DFT results

| crystal | symmetry | functional | electron density of states mass [m_e] | effective density of conduction states at 300 K [per cm³] | distance to the next conduction band [eV] | hole mass [m_e] | hole density of states mass [m_e] | effective density of valence states at 300 K [per cm³] |
|---|---|---|---|---|---|---|---|---|
| Bi1 Cl4 La3 O4 | Amm2 | r²SCAN | 3.0 | 1.3e+20 | 0.18 | 2.1 | 1.8 | 6.3e+19 |